Calculated properties

Na$_{2}$MgGeO$_{4}$ in Pc was studied in DFT (r2SCAN), where its heat of formation equals -2.2 eV atom⁻¹.
Within DFT (r2SCAN), YTi2Fe9 in R-3m is found to have a heat of formation of -0.1 eV atom⁻¹.
Within DFT (r2SCAN), Zr$_{3}$Ru$_{4}$Ga in P4/mmm is found to have a heat of formation of -0.7 eV atom⁻¹.
Ca$_{2}$GdO$_{3}$ in P$\bar{3}$m1 was studied in r2SCAN+rVV10, where its heat of formation equals -3.2 eV atom⁻¹.
Within DFT (r2SCAN), sodium aurate (NaAuO$_{2}$) in P2$_{1}$/c is found to have a heat of formation of -0.9 eV atom⁻¹.
Mn3Pt in P63/mmc was studied in DFT (r2SCAN), where its heat of formation equals -0.5 eV atom⁻¹.
RbCu$_{3}$S$_{2}$ in C2/m was studied in r2SCAN+rVV10, where its heat of formation equals -0.6 eV atom⁻¹.
Within DFT (r2SCAN), Sr3ZnO in Pm-3m is found to have a heat of formation of -1.2 eV atom⁻¹.
Zr$_{2}$PbC in P6$_{3}$/mmc was studied in DFT (r2SCAN), where its heat of formation equals -0.8 eV atom⁻¹.
Ni$_{2}$GaGe$_{3}$ in R3m was studied in DFT (r2SCAN), where its heat of formation equals -0.2 eV atom⁻¹.
Mg$_{3}$Ni$_{4}$Si$_{4}$ in Immm was studied in DFT (r2SCAN), where its heat of formation equals -0.4 eV atom⁻¹.
Within r2SCAN+U, Mg11Mn2O13 in P-1 is found to have a heat of formation of -2.9 eV atom⁻¹.